Calculated properties

When the initial uptake of bis(ethylcyclopentadienyl)ruthenium after the inhibitor butylphosphonic acid (100 Pa; a layer with a one-molecule gap in each cell wherever it stays, which leaves SiOCH with none) on uncovered Ru(0001) compared with a SiOCH surrogate, methylated amorphous SiO2 carrying 2.8 Si-bound CH3 and 1.4 OH per nm² (precursor pressure at the surface 10 Pa) is calculated with transition-state theory on rev-vdW-DF2//r2SCAN+rVV10 (no better than guessing on published processes) (remark: this method missed its lab check on sticking probabilities; first steps on ideal surfaces, not a film's selectivity; one patch of a glass that a learned potential made; the limits are for a further step that takes 1 s or no time; the slab may have a lower form; this approach missed its lab check on selectivity; uptake on Ru(0001) is rough; uptake on SiOCH may be too high), the lower bound on the base-10 logarithm of the uptake rate on Ru(0001) relative to SiOCH at 150 °C is -3.3 and the upper end of the range of log10(rate on Ru(0001) / rate on SiOCH) for uptake at 150 °C is -0.3.